Computed values

Crystal & Space group & System & Functional & Remark & Result \\
\hline
TiTaAl$_{2}$ & Pmmm, No. 47 & neutral point defect Va$_{\mathrm{Ta}}$, supercell size: 32 atoms & DFT-PBE & - & density of states within about 0.4 eV of the Fermi level 0.670 states/eV per atom \\
Mg$_{2}$AlIn & P2/m, No. 10 & neutral point defect Al$_{\mathrm{i}}$, supercell size: 32 atoms & DFT (LDA) & - & density of states within about 0.4 eV of the Fermi level 0.390 states/eV per atom \\
α-CTa$_{2}$ & - & - & WC & - & density of states within about 0.4 eV of the Fermi level 0.292 states/eV per atom \\
NiAs-type NiSb & - & - & DFT-PBEsol & - & density of states within about 0.4 eV of the Fermi level 0.524 states/eV per atom \\
Ba$_{2}$TaSnO$_{6}$ & P4/mmm, No. 123 & - & DFT-PBEsol & - & density of states within about 0.4 eV of the Fermi level 0.156 states/eV per atom \\
Mn6SnBi & P-6m2 & neutral Mn vacancy (10-fold site), 24-atom cell & DFT (LDA) & - & density of states within about 0.4 eV of the Fermi level 1.107 states/eV per atom; spin polarisation near the Fermi level 7.95 %; net spin moment of the cell 35.56 μB; largest spin moment on one atom 3.107 μB \\
W$_{3}$MoGeSi$_{7}$ & Pm, No. 6 & neutral point defect Va$_{\mathrm{Si}}$ (site 6 of 7), supercell size: 24 atoms & DFT-PBEsol & - & density of states within about 0.4 eV of the Fermi level 0.380 states/eV per atom \\
Ti2AuCu & P4mm & Zr substituting for Ti (next to 2 Au, 4 Cu and 8 Ti), 25% Zr & DFT-PBE & - & density of states within about 0.4 eV of the Fermi level 0.618 states/eV per atom \\
TaMo$_{3}$S$_{8}$ & P$\bar{6}$m2, No. 187 & point defect As$_{\mathrm{S}}$ (site 4 of 4), on 1 of 24 sublattice sites & GFN1-xTB (tight binding) & - & density of states within about 0.4 eV of the Fermi level 0.370 states/eV per atom \\
Co$_{3}$Ni$_{3}$P$_{4}$ & Pmm2, No. 25 & - & DFT-r2SCAN & doubtful & density of states within about 0.4 eV of the Fermi level 0.399 states/eV per atom \\
Ta3Nb3Ga4 & Amm2 & Sn substituting for Ga (site 1 of 3), 25% Sn & DFT-PBEsol & - & density of states within about 0.4 eV of the Fermi level 0.403 states/eV per atom \\
AlAg & P4/mmm & - & LAK & - & density of states within about 0.4 eV of the Fermi level 0.320 states/eV per atom; Drude plasma energy (mean over directions) 8.115 eV; Drude plasma energy (in the basal plane) 8.180 eV; Drude plasma energy (along c) 7.983 eV; resistivity times mean free path, ρλ (mean over directions) 8.929 10⁻¹⁶ Ω m²; resistivity times mean free path, ρλ (in the basal plane) 8.718 10⁻¹⁶ Ω m² \\
ZrTiN$_{2}$ & Amm2, No. 38 & neutral point defect Va$_{\mathrm{N}}$ (site 2 of 6), supercell size: 24 atoms & DFT-PBE & - & density of states within about 0.4 eV of the Fermi level 0.439 states/eV per atom \\
NbSi$_{2}$ & P3$_{2}$12, No. 153 & neutral point defect Va$_{\mathrm{Si}}$, supercell size: 27 atoms & DFT-r2SCAN & - & density of states within about 0.4 eV of the Fermi level 0.331 states/eV per atom \\
WFeCo$_{2}$Sb$_{2}$ & Pmma, No. 51 & neutral point defect Va$_{\mathrm{Co}}$ (next to 2 Fe, 5 Sb and 4 W), supercell size: 24 atoms & DFT-PBEsol & - & density of states within about 0.4 eV of the Fermi level 1.052 states/eV per atom; spin polarisation near the Fermi level -34.73 %; net spin moment of the cell 11.94 μB; largest spin moment on one atom 2.500 μB \\
CoNiSi$_{4}$ & Pmmn, No. 59 & point defect Fe$_{\mathrm{Co}}$, on 1 of 4 sublattice sites & revPBE & - & density of states within about 0.4 eV of the Fermi level 0.248 states/eV per atom \\
TiNbAlC & P$\bar{6}$m2, No. 187 & neutral point defect He$_{\mathrm{i}}$, supercell size: 32 atoms & DFT-r2SCAN & - & density of states within about 0.4 eV of the Fermi level 0.325 states/eV per atom \\
CsCl-type SiCo & - & point defect Pt$_{\mathrm{Co}}$, on 1 of 16 sublattice sites & DFT-PBEsol & doubtful & density of states within about 0.4 eV of the Fermi level 0.710 states/eV per atom; spin polarisation near the Fermi level -36.17 %; net spin moment of the cell 7.945 μB \\
Au$_{4}$In$_{7}$Sb & Amm2, No. 38 & neutral point defect Au$_{\mathrm{In}}$ (site 3 of 5), supercell size: 24 atoms & vdW-DF-cx & - & density of states within about 0.4 eV of the Fermi level 0.341 states/eV per atom \\
Fe2CoMn2 & I4mm & neutral Co vacancy, 25-atom cell & DFT-PBEsol & - & density of states within about 0.4 eV of the Fermi level 1.201 states/eV per atom; spin polarisation near the Fermi level 37.81 %; net spin moment of the cell 44.83 μB; largest spin moment on one atom 2.549 μB \\
IrPt2PdSi4 & Pm & Al substituting for Si (site 4 of 4), 25% Al & DFT-PBEsol & - & density of states within about 0.4 eV of the Fermi level 0.243 states/eV per atom \\
cubic perovskite BaMoO$_{3}$ & - & neutral point defect Ba$_{\mathrm{Mo}}$, supercell size: 35 atoms & DFT-PBEsol & - & density of states within about 0.4 eV of the Fermi level 0.314 states/eV per atom \\
CoNi & R$\bar{3}$m, No. 166 & neutral point defect Va$_{\mathrm{Co}}$, supercell size: 32 atoms & DFT-PBEsol & - & density of states within about 0.4 eV of the Fermi level 1.176 states/eV per atom; spin polarisation near the Fermi level -67.75 %; net spin moment of the cell 35.74 μB; largest spin moment on one atom 1.779 μB \\
Lu$_{2}$AgTl & Fm$\bar{3}$m, No. 225 & - & DFT-PBEsol & - & density of states within about 0.4 eV of the Fermi level 0.699 states/eV per atom \\
NbSnSe$_{2}$S$_{2}$ & P2/m, No. 10 & - & DFT-PBE & - & density of states within about 0.4 eV of the Fermi level 0.394 states/eV per atom \\
Ti$_{3}$Ta$_{3}$Al$_{2}$C$_{4}$ & P$\bar{3}$m1, No. 164 & point defect Ga$_{\mathrm{Al}}$, 25% Ga doping & LAK & - & density of states within about 0.4 eV of the Fermi level 0.265 states/eV per atom \\
NbMoS$_{2}$Se$_{2}$ & P3m1, No. 156 & - & SCAN & doubtful & density of states within about 0.4 eV of the Fermi level 0.367 states/eV per atom \\
Ti$_{2}$TaNiPd$_{2}$Ge$_{3}$ & Amm2, No. 38 & - & DFT-r2SCAN & - & density of states within about 0.4 eV of the Fermi level 0.546 states/eV per atom \\
Zr$_{3}$MoC$_{4}$ & R$\bar{3}$m, No. 166 & point defect B$_{\mathrm{C}}$ (next to 3 Mo and 3 Zr), 6.25% B doping & DFT-PBEsol & - & density of states within about 0.4 eV of the Fermi level 0.269 states/eV per atom \\
Ta$_{2}$AsP & Imm2, No. 44 & - & DFT-PBEsol & - & density of states within about 0.4 eV of the Fermi level 0.203 states/eV per atom \\
Hf$_{4}$ZrN$_{5}$ & Cm, No. 8 & neutral point defect Va$_{\mathrm{Hf}}$ (site 3 of 4), supercell size: 30 atoms & DFT-r2SCAN & - & density of states within about 0.4 eV of the Fermi level 0.275 states/eV per atom \\
NiAl & R$\bar{3}$m, No. 166 & point defect Cd$_{\mathrm{Al}}$, on 1 of 16 sublattice sites & DFT-r2SCAN & - & density of states within about 0.4 eV of the Fermi level 0.480 states/eV per atom \\